Simulation summary

[r2SCAN] K₂SrZn₂O₄ (C2/m), calculated at 300 K: upper cut-off frequency enclosing 50% of the integrated spectral thermal conductivity κ(ω) = 50 cm^-1, upper cut-off frequency enclosing 90% of the integrated spectral thermal conductivity κ(ω) = 158 cm^-1